DFT results

r2SCAN+rVV10 run on Pca2_1 Hf0.5Zr0.5O2 (001) slab in vacuum (6 cation layers), c as polar axis, alternating Hf and Zr planes, 1×2 cell, positive face terminated by 2 OH⁻ and negative face by 2 H⁺, 2 Sc for Hf with 1 O vacancy per cell of 53 Å², dopants in the outermost cation layer on the negative side (remark: this method missed its lab check; includes a rearrangement of a face with the dopants in the middle) finished: dopant segregation energy referenced to the mid-film site, negative when segregation is favored = -0.483 eV per Sc